At the HSE06 hybrid DFT level, C7H8KNO3 (space group P21/c) shows a calculated direct band gap of 4.23 eV and a calculated E_g^SOC of 4.19 eV.

According to HSE06 hybrid DFT, Li4PTe (space group P-1) has a calculated direct band gap of 2.43 eV, a calculated E_g^SOC of 2.33 eV and a calculated minimum vertical band gap in the presence of SOC of 2.43 eV.

According to r2SCAN meta-GGA, Ba3 O9 Pu2 Zn1 (space group P-3m1) has a calculated direct band gap of 1.10 eV and a calculated E_g^SOC of 1.04 eV.

According to HSE06 hybrid DFT, Au2 Se4 Sn1 Sr1 (space group I222) has a calculated direct band gap of 1.43 eV, a calculated E_g^SOC of 1.28 eV and a calculated minimum vertical band gap in the presence of SOC of 1.40 eV.

At the r2SCAN meta-GGA level, Ag2 O8 Se2 U1 (space group P2_1/c) shows a calculated direct band gap of 1.66 eV and a calculated E_g^SOC of 1.42 eV.

According to HSE06 hybrid DFT, CuAlCr4Te8 (space group F-43m) has a calculated direct band gap of 0.85 eV.

According to r2SCAN+rVV10, C16H28Co2N2O22P4 (space group P-1) has a calculated direct band gap of 1.50 eV.

According to GW (G0W0@r2SCAN), Ba3 Ge1 O5 (space group I4/mcm) has a calculated direct band gap of 5.20 eV, a renormalisation factor Z at the valence-band maximum of 0.76, a renormalisation factor Z at the conduction-band minimum of 0.84, a calculated E_g^SOC of 5.18 eV and a calculated minimum vertical band gap in the presence of SOC of 5.18 eV.

According to r2SCAN meta-GGA, Ca2 H6 Mg1 (space group P-3m1) has a calculated direct band gap of 3.07 eV.

According to HSE06 hybrid DFT, Cl6 Fr2 Sn1 (space group Fm-3m) has a calculated direct band gap of 4.02 eV, a calculated E_g^SOC of 4.00 eV and a calculated minimum vertical band gap in the presence of SOC of 4.00 eV.

According to HSE06 hybrid DFT, Na2AlCrO4 (space group P2/m) has a calculated direct band gap of 5.30 eV.

At the HSE06 hybrid DFT level, F6 Hf1 K1 Tl1 (space group P-31c) shows a calculated direct band gap of 6.04 eV, a calculated E_g^SOC of 5.83 eV and a calculated minimum vertical band gap in the presence of SOC of 5.83 eV.

According to HSE06 hybrid DFT, Co1 Cu1 O12 V4 (space group P1) has a calculated direct band gap of 2.71 eV.

At the HSE06 hybrid DFT level, Gd1 K1 Mg1 Se3 (space group Cmcm) shows a calculated direct band gap of 3.34 eV.

According to HSE06 hybrid DFT, C13H16N2O4 (space group P-1) has a calculated direct band gap of 2.68 eV and a calculated E_g^SOC of 2.68 eV.

At the HSE06 hybrid DFT level, F30 Se1 Sr7 Y6 (space group R-3) shows a calculated direct band gap of 6.44 eV and a calculated E_g^SOC of 6.35 eV.

According to HSE06 hybrid DFT, CuTaF6 (space group R-3) has a calculated direct band gap of 2.85 eV, a calculated E_g^SOC of 2.69 eV and a calculated minimum vertical band gap in the presence of SOC of 2.71 eV.

According to HSE06 hybrid DFT, Ac1 Ca1 P1 Te1 (space group R3m) has a calculated direct band gap of 2.14 eV, a calculated E_g^SOC of 1.38 eV and a calculated minimum vertical band gap in the presence of SOC of 2.03 eV.

According to HSE06 hybrid DFT, Zn2TiO4 (space group P4322) has a calculated direct band gap of 4.16 eV and a calculated E_g^SOC of 4.15 eV. When Zn2TiO4 (cubic inverse spinel, Fd-3m) is measured, the optical gap is 3.56 eV (direct Tauc plot, phase assigned within multiphase powder, diffuse reflectance Tauc plot).

At the HSE06 hybrid DFT level, Ca5 Sb4 Sr1 (space group C2/m) shows a calculated direct band gap of 0.92 eV, a calculated E_g^SOC of 0.81 eV and a calculated minimum vertical band gap in the presence of SOC of 0.90 eV.

At the HSE06 hybrid DFT level, Rb1 Rh1 S1 Se1 (space group R3m) shows a calculated direct band gap of 2.12 eV and a calculated E_g^SOC of 1.94 eV.

According to HSE06 hybrid DFT, γ-dysprosium trihydride (remark: 4f levels left out) has a calculated direct band gap of 0.22 eV.

According to HSE06 hybrid DFT, F8 O1 Re2 (space group C2/m) has a calculated direct band gap of 1.02 eV, a calculated E_g^SOC of 0.97 eV and a calculated minimum vertical band gap in the presence of SOC of 0.97 eV.

At the HSE06 hybrid DFT level, B1 F3 Na2 O4 S1 (space group P-1) shows a calculated direct band gap of 8.07 eV and a calculated E_g^SOC of 8.03 eV.